[r2SCAN+rVV10//rev-vdW-DF2] CCHCCO* dissociation into CCHC* and CO* on Ru(10-11) (remark: the same calculation in rev-vdW-DF2 missed its lab check): Ea from the adsorbed reactant = 0.37 eV
[HSE06 hybrid DFT] beta-Si3N4, Sc-on-Si substitution (remark: less sure for a partly filled d or f shell; the host's gap may be too narrow; not checked against measurements): E(−/0) - E_VBM = 0.58 eV, E_CBM - E(−/0) = 5.18 eV
[optB88-vdW//rev-vdW-DF2] reaction H2* → 2 H* on Si/Ti-terminated C54-TiSi2(131) (axes a < b < c) (remark: not checked against measurements): surface reaction energy ΔE, each adsorbate in its own cell = -0.07 eV
[ωB97M-V/SMD//B3LYP-D4] aqueous cleavage of the Si-O bond of Si(C3H7)(OH)2-OSiH3 (a cluster model of a low-k film or a silane's monolayer) by F⁻, 3 further explicit waters, etchant at 1 mol/L, associative path (remark: this method missed its lab check): gas-phase electronic contribution to the activation free energy at 25 °C = -87.0 kJ mol⁻¹, continuum solvation correction ΔΔG_solv to the free-energy barrier at 25 °C = 70.1 kJ mol⁻¹, ZPE part of the Gibbs barrier (25 °C) = 17.4 kJ mol⁻¹, thermal enthalpy term in the activation free energy at 25 °C = -6.5 kJ mol⁻¹, entropy correction (-TΔS) to the Gibbs activation energy at 25 °C = 71.8 kJ mol⁻¹
[ωB97M-V//ωB97X-D3(BJ)] gas-phase dissociative attachment (e + Se(SH) → SH + Se⁻) (remark: not checked against measurements): thermodynamic threshold (T = 0 K) = 0.70 eV
[r2SCAN+rVV10//rev-vdW-DF2] adlayer of Me-amd on Ru/Si-terminated CsCl-type RuSi(110), 0.97 nm² cell, Me-amd: N,N'-dimethylacetamidinate (remark: not checked against measurements): mean energy of formation per adspecies at a surface density of 1.0 nm⁻², relative to CH4(g), NH3(g) and H2(g) = 3.63 eV, mean energy of formation per adspecies at a surface density of 2.1 nm⁻², relative to CH4(g), NH3(g) and H2(g) = 3.65 eV, mean energy of formation per adspecies at a surface density of 3.1 nm⁻², relative to CH4(g), NH3(g) and H2(g) = 3.81 eV, mean energy of formation per adspecies at a surface density of 4.1 nm⁻², relative to CH4(g), NH3(g) and H2(g) = 4.37 eV
[r2SCAN meta-GGA] NbN (Fm-3m), in tension along [100], other stresses relaxed (remark: in r2SCAN the structure is unstable, or nearly so, even before it's strained): Nb-N bond length (most elongated bond of this type) under a tensile strain of 12.5% = 2.481 angstrom, Nb-N bond length (most elongated bond of this type) under a tensile strain of 15% = 2.536 angstrom
[HISS + transition-state theory with a kT/h prefactor] an N dangling bond (backed by three Ga) near the interface of SiO2 on the polar faces of GaN, 0.9 Å into the GaN from interface 2, the N face, (000-1), of GaN against SiO2, total charge 0, reaction: N• + H2 → N-H + H (remark: one path at one site in one model; a higher saddle may be missing; not checked against measurements): log10 of the forward rate constant (s⁻¹) from the ZPE-corrected barrier at 125 °C = -1.1, log10 of the forward rate constant (s⁻¹) from the ZPE-corrected barrier at 400 °C = 4.8, log10 kr (s⁻¹, ZPE-corrected, T = 125 °C) = -7.0, log10 kr (s⁻¹, ZPE-corrected, T = 400 °C) = 1.4